Calculated properties

monoclinic Sc8PtZn2 (#12) by DFT-r2SCAN → average Bader charge of Sc 1.16 e, average Bader charge of Pt -3.68 e, average Bader charge of Zn -2.80 e
triclinic C10H18Cl2CoN6 (#2) by r2SCAN+rVV10 → average Bader charge of Co 1.21 e, average Bader charge of C 0.27 e, average Bader charge of N -0.98 e, average Bader charge of H 0.18 e, average Bader charge of Cl -0.69 e
tetragonal CoNi15Zn4 (#123) by DFT-r2SCAN → average Bader charge of Co 0.25 e, average Bader charge of Ni -0.10 e, average Bader charge of Zn 0.31 e
La2FeCoSi2 (P-4m2) by DFT-r2SCAN → average Bader charge of La 1.19 e, average Bader charge of Fe -0.37 e, average Bader charge of Co -0.53 e, average Bader charge of Si -0.74 e
tetragonal CaRuIrP2 (#119) by DFT-r2SCAN → average Bader charge of Ca 1.40 e, average Bader charge of Ru -0.14 e, average Bader charge of Ir -0.62 e, average Bader charge of P -0.32 e
orthorhombic Ca2Pd3Sn4 (#64) by DFT-r2SCAN → average Bader charge of Ca 1.37 e, average Bader charge of Pd -0.83 e, average Bader charge of Sn -0.07 e
Ti3V3C (Fd-3m) by DFT-r2SCAN → average Bader charge of Ti 1.19 e, average Bader charge of V -0.47 e, average Bader charge of C -2.17 e
rhombohedral Li4In3RhO8 (#166) by DFT-r2SCAN → average Bader charge of Li 0.91 e, average Bader charge of In 1.88 e, average Bader charge of Rh 1.26 e, average Bader charge of O -1.32 e
orthorhombic Y3PSe2 (#71) by DFT-r2SCAN → average Bader charge of Y 1.75 e, average Bader charge of P -2.14 e, average Bader charge of Se -1.56 e
orthorhombic Sr2AgZn (#38) by DFT-r2SCAN → average Bader charge of Sr 1.25 e, average Bader charge of Ag -1.40 e, average Bader charge of Zn -1.09 e
cubic Sc7Sb (#225) by DFT-r2SCAN → average Bader charge of Sb -2.25 e
monoclinic ordered AgInSe1.5S0.5 (#5) by r2SCAN+rVV10 → average Bader charge of Ag 0.35 e, average Bader charge of In 1.19 e, average Bader charge of Se -0.73 e, average Bader charge of S -0.88 e
monoclinic C10H18N2O6 (#4) by r2SCAN+rVV10 → average Bader charge of C 0.57 e, average Bader charge of H 0.24 e, average Bader charge of O -1.27 e, average Bader charge of N -1.17 e
monoclinic Ti3TaN (#12) by DFT-r2SCAN → average Bader charge of Ti 1.08 e, average Bader charge of Ta -1.21 e, average Bader charge of N -2.04 e
Ca5PdGa2 (I4/mcm) by DFT-r2SCAN → average Bader charge of Ca 1.26 e, average Bader charge of Pd -2.55 e, average Bader charge of Ga -1.89 e
orthorhombic Pd8Ga2Te (#71) by DFT-r2SCAN → average Bader charge of Pd -0.21 e, average Bader charge of Ga 0.66 e, average Bader charge of Te 0.34 e
monoclinic BaCa2Pd2 (#12) by DFT-r2SCAN → average Bader charge of Ba 1.10 e, average Bader charge of Ca 1.02 e, average Bader charge of Pd -1.57 e
tetragonal BaPrMn2O5 (#123) by r2SCAN+U → average Bader charge of Ba 1.57 e, average Bader charge of Pr 2.20 e, average Bader charge of Mn 1.57 e, average Bader charge of O -1.38 e
orthorhombic Ho2Al3Ge4 (#64) by DFT-r2SCAN → average Bader charge of Ho 1.55 e, average Bader charge of Al 1.51 e, average Bader charge of Ge -1.91 e
orthorhombic ordered In0.5Ga1.5Sn (#63) by DFT-r2SCAN → average Bader charge of In 0.24 e, average Bader charge of Ga -0.14 e, average Bader charge of Sn 0.09 e
monoclinic ordered Y2GeSe0.5S0.5 (#10) by DFT-r2SCAN → average Bader charge of Y 1.77 e, average Bader charge of Ge -2.04 e, average Bader charge of Se -1.48 e, average Bader charge of S -1.53 e
orthorhombic Na2BeSe2 (#72) by DFT-r2SCAN → average Bader charge of Na 0.85 e, average Bader charge of Be 1.63 e, average Bader charge of Se -1.67 e
hexagonal Ni2HfGe (#194) by DFT-r2SCAN → average Bader charge of Ni -0.71 e, average Bader charge of Hf 1.72 e, average Bader charge of Ge -0.30 e
Ti5Ge2Sb2 (Cmce) by DFT-r2SCAN → average Bader charge of Ti 1.21 e, average Bader charge of Ge -1.59 e, average Bader charge of Sb -1.44 e